Computed values

| formula | space group | case | functional | remark | result |
|---|---|---|---|---|---|
| Ga₆AlCN₆ | C2 | middle pair | r2SCAN | doubtful: the moment doesn't fit the electron count, so bands are partly filled on this k-mesh | calculated largest eigenvalue gap in the neighborhood of the Fermi level 1.777 eV; calculated ε(lowest unoccupied) − ε(highest occupied) 0.000 eV |
| MgAl₂GeN₄ | Amm2 | - | PET-OMAD-S (machine-learned potential) | - | V/N 11.2 Å3/atom |
| Au₃In₃Sn | R3̄ | (0001) surface, 11.3 Å film | PBEsol | - | workfunction 4.26 eV |
| Sr₄TiCoO₈ | Cmmm | neutral vacancy on the Sr sublattice (VSr) (site 2 of 2), 28-atom cell, from the pure elements | HSE06 | - | formation energy 9.41 eV |
| LaRhSn₂ | C2/m | Ba at the La position (BaLa) (14-fold site), 1 in 8 | HSE06 | - | electronic density of states near the Fermi level (within about 0.4 eV) 0.377 states/eV per atom |
| Na₂Ge₃P₃ | P1̄ | Mg at the Na position (MgNa) (12-fold site), 1 in 8 | HSE06 | - | substitution energy E_sub 1.44 eV |
| RbMg₄Sb₃ | P4/mmm | neutral vacancy on the Sb sublattice (VSb) (4-fold site), 32-atom cell | PBEsol | - | largest single-site spin moment (m_max) 0.068 μ_B |
| InGa2Al2Sb5 | Cm | (010) surface, 6.6 Å film | r2SCAN+SOC | doubtful: it includes the strain energy of another functional's geometry | surface energy 0.58 J m⁻² |
| V2NbWTe8 | Pmm2 | - | HSE06 | doubtful: the cells may be in different spin or electronic states, so their differences needn't come from the stated change | electronic density of states near the Fermi level (within about 0.4 eV) 0.248 states/eV per atom; spin polarization near the Fermi level 1.66 %; largest single-site spin moment (m_max) 1.912 μ_B |
| In3Se4 | - | neutral In vacancy (6-fold site) in a sheet, 28-atom cell | PBEsol | - | electronic density of states near the Fermi level (within about 0.4 eV) 0.129 states/eV per atom |
| Mo3Se4 | R-3 | W substituting for Mo, 1 in 12 | vdW-DF-C09 | doubtful: it includes the strain energy of another functional's geometry | substitution energy E_sub 0.51 eV |
| Mo₂VReTe₈ | Imm2 | - | PBEsol | - | calculated largest eigenvalue gap in the neighborhood of the Fermi level 0.459 eV; calculated ε(lowest unoccupied) − ε(highest occupied) 0.459 eV |
| Mg₂MnPd₃ | P3̄m1 | (101̄0) surface, 7.6 Å film | HSE06 | not the ground state | net spin moment 0.78 μB per atom |
| Hf2InN | P63/mmc | Nb substituting for Hf, 1 in 16 | r2SCAN+SOC | doubtful: it includes the strain energy of another functional's geometry | substitution energy E_sub 0.84 eV |
| CsBH₄ | - | slab cut parallel to the (001) plane, about 14 Å thick (on the ordered crystal's own axes), with Cl for the outermost H | HISS | - | calculated band gap E_g 2.95 eV |
| PbCdSeTe | P1 | neutral Te-on-Cd antisite (site 2 of 3), 36-atom cell | rVV10 | - | calculated largest eigenvalue gap in the neighborhood of the Fermi level 0.269 eV; calculated ε(lowest unoccupied) − ε(highest occupied) 0.269 eV |